We ran r²SCAN on TiPd8Ge2 [C2/m] and found that its mean Bader effective charge Q$_{B}$ of Ti is 1.58 e, its mean Bader effective charge Q$_{B}$ of Pd is -0.32 e and its mean Bader effective charge Q$_{B}$ of Ge is 0.49 e.
When C$_{22}$H$_{28}$MnN$_{4}$O$_{6}$ [P-1] is calculated with r2SCAN+rVV10, the mean Bader effective charge Q$_{B}$ of N is -1.33 e, the mean Bader effective charge Q$_{B}$ of H is 0.14 e, the mean Bader effective charge Q$_{B}$ of Mn is 1.57 e, the mean Bader effective charge Q$_{B}$ of C is 0.34 e and the mean Bader effective charge Q$_{B}$ of O is -1.30 e.
We ran r²SCAN on LaPdSi$_{3}$ [P2/m] and found that its mean Bader effective charge Q$_{B}$ of La is 1.51 e, its mean Bader effective charge Q$_{B}$ of Pd is -1.09 e and its mean Bader effective charge Q$_{B}$ of Si is -0.14 e.
We ran r²SCAN on AgCZr$_{3}$ [Cmcm] and found that its mean Bader effective charge Q$_{B}$ of Zr is 1.35 e, its mean Bader effective charge Q$_{B}$ of Ag is -1.75 e and its mean Bader effective charge Q$_{B}$ of C is -2.31 e.
When Al$_{6}$Ga$_{12}$Rh [P-1] is calculated with r²SCAN, the mean Bader effective charge Q$_{B}$ of Rh is -3.31 e, the mean Bader effective charge Q$_{B}$ of Ga is -0.31 e and the mean Bader effective charge Q$_{B}$ of Al is 1.16 e.
We ran r²SCAN on Ca2CuAu3Sn4 [P-4m2] and found that its mean Bader effective charge Q$_{B}$ of Ca is 1.46 e, its mean Bader effective charge Q$_{B}$ of Cu is -0.21 e, its mean Bader effective charge Q$_{B}$ of Au is -1.14 e and its mean Bader effective charge Q$_{B}$ of Sn is 0.18 e.
When O$_{9}$Rb$_{6}$Te$_{2}$ [C2/c] is calculated with r²SCAN, the mean Bader effective charge Q$_{B}$ of Rb is 0.86 e, the mean Bader effective charge Q$_{B}$ of Te is 3.13 e and the mean Bader effective charge Q$_{B}$ of O is -1.27 e.
When Ca$_{2}$FeH$_{8}$Sr [P-3m1] is calculated with r²SCAN, the mean Bader effective charge Q$_{B}$ of Sr is 1.55 e, the mean Bader effective charge Q$_{B}$ of Ca is 1.46 e, the mean Bader effective charge Q$_{B}$ of Fe is 0.35 e and the mean Bader effective charge Q$_{B}$ of H is -0.60 e.
When F$_{6}$OsSr [P-1] is calculated with r²SCAN, the mean Bader effective charge Q$_{B}$ of Sr is 1.78 e, the mean Bader effective charge Q$_{B}$ of Os is 2.34 e and the mean Bader effective charge Q$_{B}$ of F is -0.69 e.
We ran r²SCAN on Au$_{7}$Ga$_{2}$Sr$_{2}$ [C2/m] and found that its mean Bader effective charge Q$_{B}$ of Sr is 1.46 e, its mean Bader effective charge Q$_{B}$ of Au is -0.56 e and its mean Bader effective charge Q$_{B}$ of Ga is 0.51 e.
When BiMgGaS4 [Imma] is calculated with r²SCAN, the mean Bader effective charge Q$_{B}$ of Bi is 1.39 e, the mean Bader effective charge Q$_{B}$ of Mg is 1.71 e, the mean Bader effective charge Q$_{B}$ of Ga is 1.36 e and the mean Bader effective charge Q$_{B}$ of S is -1.11 e.
When Sc3MgCo2 [P4/mmm] is calculated with r²SCAN, the mean Bader effective charge Q$_{B}$ of Sc is 1.32 e, the mean Bader effective charge Q$_{B}$ of Mg is -0.01 e and the mean Bader effective charge Q$_{B}$ of Co is -1.98 e.
We ran r2SCAN+rVV10 on Ba2LiRbI6 [R3] and found that its mean Bader effective charge Q$_{B}$ of Rb is 0.81 e, its mean Bader effective charge Q$_{B}$ of Li is 0.92 e, its mean Bader effective charge Q$_{B}$ of Ba is 1.52 e and its mean Bader effective charge Q$_{B}$ of I is -0.80 e.
We ran r²SCAN on GaMg$_{3}$Pt$_{2}$Y$_{3}$ [P-62m] and found that its mean Bader effective charge Q$_{B}$ of Y is 1.63 e, its mean Bader effective charge Q$_{B}$ of Mg is 1.40 e, its mean Bader effective charge Q$_{B}$ of Pt is -3.01 e and its mean Bader effective charge Q$_{B}$ of Ga is -3.08 e.
When LiNbPt$_{6}$ [P4/mmm] is calculated with r²SCAN, the mean Bader effective charge Q$_{B}$ of Li is 0.87 e, the mean Bader effective charge Q$_{B}$ of Nb is 1.76 e and the mean Bader effective charge Q$_{B}$ of Pt is -0.44 e.
When TlTaO3 [P-31c] is calculated with r2SCAN+rVV10, the mean Bader effective charge Q$_{B}$ of Tl is 0.79 e, the mean Bader effective charge Q$_{B}$ of Ta is 3.00 e and the mean Bader effective charge Q$_{B}$ of O is -1.26 e.
We ran r²SCAN on YNi4Rh [Cmmm] and found that its mean Bader effective charge Q$_{B}$ of Y is 1.77 e, its mean Bader effective charge Q$_{B}$ of Ni is -0.26 e and its mean Bader effective charge Q$_{B}$ of Rh is -0.75 e.
We ran r²SCAN on Ag$_{2}$InSc$_{2}$ [P4/mbm] and found that its mean Bader effective charge Q$_{B}$ of Sc is 1.56 e, its mean Bader effective charge Q$_{B}$ of Ag is -1.32 e and its mean Bader effective charge Q$_{B}$ of In is -0.48 e.
When KTlCuCl3 [Cmcm] is calculated with r2SCAN+rVV10, the mean Bader effective charge Q$_{B}$ of K is 0.86 e, the mean Bader effective charge Q$_{B}$ of Tl is 0.69 e, the mean Bader effective charge Q$_{B}$ of Cu is 0.63 e and the mean Bader effective charge Q$_{B}$ of Cl is -0.73 e.
We ran r²SCAN on Pt6ZnIn [P4/mmm] and found that its mean Bader effective charge Q$_{B}$ of Pt is -0.33 e, its mean Bader effective charge Q$_{B}$ of Zn is 0.81 e and its mean Bader effective charge Q$_{B}$ of In is 1.15 e.
We ran r²SCAN on Pd$_{5}$Pt$_{2}$Ti$_{5}$ [C2/m] and found that its mean Bader effective charge Q$_{B}$ of Ti is 1.30 e, its mean Bader effective charge Q$_{B}$ of Pd is -0.85 e and its mean Bader effective charge Q$_{B}$ of Pt is -1.11 e.
When Ga$_{3}$La$_{4}$Ni [Pmm2] is calculated with r²SCAN, the mean Bader effective charge Q$_{B}$ of La is 1.16 e, the mean Bader effective charge Q$_{B}$ of Ni is -1.18 e and the mean Bader effective charge Q$_{B}$ of Ga is -1.16 e.
We ran r2SCAN+rVV10 on Rb4Tl3AgCl8 [R-3m] and found that its mean Bader effective charge Q$_{B}$ of Rb is 0.85 e, its mean Bader effective charge Q$_{B}$ of Tl is 0.71 e, its mean Bader effective charge Q$_{B}$ of Ag is 0.63 e and its mean Bader effective charge Q$_{B}$ of Cl is -0.77 e.
We ran r²SCAN on Ba$_{2}$Ge$_{4}$RhZn$_{3}$ [P-4m2] and found that its mean Bader effective charge Q$_{B}$ of Ba is 1.23 e, its mean Bader effective charge Q$_{B}$ of Rh is -0.64 e, its mean Bader effective charge Q$_{B}$ of Zn is 0.06 e and its mean Bader effective charge Q$_{B}$ of Ge is -0.51 e.